Formula & Space group & Functional & E$_{f}$ [eV atom⁻¹] \\
\hline
Y$_{6}$MgAl$_{5}$ & Cmmm & DFT-r2SCAN & -0.41 \\
LaNbRu$_{2}$ & P4/mmm & DFT-r2SCAN & -0.20 \\
Nb2NiGe2 & C2/m & DFT-r2SCAN & -0.47 \\
Ca$_{2}$LaYS$_{4}$ & P2/m & DFT-r2SCAN & -2.35 \\
CoPtZn$_{2}$ & Fm-3m & DFT-r2SCAN & -0.32 \\
BiCoFeO$_{5}$ & Pbam & r2SCAN+U & -1.33 \\
VIrPd2 & Amm2 & DFT-r2SCAN & -0.28 \\
C$_{9}$H$_{11}$ClN$_{6}$O$_{2}$ & P2$_{1}$ & r2SCAN+rVV10 & -0.14 \\